Calculated properties

A vacancy–H defect pair (V_O–H_i) in hafnium zirconate (HfZrO4) (Pc) (polar orthorhombic phase, Hf and Zr in alternate (001) planes, charge +1, on the O site with 2 Hf at 2.04 to 2.14 Å and 1 Zr at 2.17 Å) was studied in r2SCAN (remark: such values missed their lab check, which had only other elements; the H fills the vacancy), where its Zr 3d E_B(defective) − E_B(pristine) in the initial-state picture for an atom 2.3 Å from the defect centre equals 0.21 eV and its Zr 3d E_B(defective) − E_B(pristine) in the initial-state picture for an atom 3.2 Å from the defect centre equals 0.11 eV.
Within r2SCAN, La on Zr's site in monoclinic ZrO2 (P21/c) (charge -1) (remark: such values missed their lab check, which had only other elements) is found to have a Zr 3d E_B(defective) − E_B(pristine) in the initial-state picture for an atom 3.4 Å from the defect centre of -0.30 eV, an initial-state Zr 3d core-level binding energy shift relative to the pristine crystal, averaged over 2 atoms at 3.5 Å from the defect center (lower value of 2 inequivalent site types at that distance) of -0.25 eV, a mean Zr 3d BE shift vs. defect-free bulk in the initial-state approximation (2 atoms 3.5 Å from the defect centre, higher-valued of 2 groups at this distance) of -0.15 eV, a Zr 3d binding-energy shift from the defect-free crystal in the initial-state approximation (average of 2 atoms 3.6 Å from the defect center) of -0.18 eV and a Zr 3d E_B(defective) − E_B(pristine) in the initial-state picture for an atom 4.0 Å from the defect centre of -0.30 eV.